Calculated properties

[r2SCAN molecular dynamics] bare m-HfO2(-111) surface with HBr added (10.7 per nm²), recoil ejection of H3O from the surface, E_recoil = 6.125 eV applied to H3O as a whole along the outward surface normal, no covalent bond to the surface, O 1.57 Å below the topmost atom, 1.31 nm² surface cell, 0 K, one trajectory: normal kinetic energy of H3O at 50.57 fs = 3.65 eV, normal kinetic energy of H3O at 58.52 fs = 3.32 eV, normal kinetic energy of H3O at 68.17 fs = 2.98 eV, normal kinetic energy of H3O at 76.78 fs = 2.71 eV